Calculated properties

rhombohedral BeMnS₂ (No. 160) was studied in r2SCAN, where its largest site-resolved magnetic moment equals 3.98 μ_B, its volume magnetization μ0M equals 0.00 T and its magnetic energy difference ΔE = E_other − EFM (lowest-energy other order) equals -214 meV per magnetic atom.
Within r2SCAN+rVV10, orthorhombic Ag₃PtSbTe₄ (No. 29) is found to have an average volume per atom of 25 Å^3/atom.
tetragonal FeCoAl₃ (No. 123) was studied in r2SCAN, where its average volume per atom equals 14 Å^3/atom.
rhombohedral Mg₃SbP (No. 161) was studied in diffusion Monte Carlo on cohesion (with LDA's fixed nodes, against r2SCAN), where its change in cohesive energy on going from DFT to diffusion QMC equals -0.11 eV per atom.
Within r2SCAN+U, monoclinic Sr₂YGaO₅ (No. 12) (no spin) is found to have an average volume per atom of 14 Å^3/atom.
Within r2SCAN+rVV10, the (110) surface of CoF2 (Pbcn) is found to have an ionization energy of 6.1 eV.
Within r2SCAN+rVV10, tetragonal PbBiO₂Br (No. 107) is found to have a magnetic moment of 0.0 μB/atom.
Within r2SCAN+rVV10, rhombohedral YbCd₇Al₄As₄S₈ (No. 160) is found to have a shear modulus of 18 GPa and a Young's modulus of 51 GPa.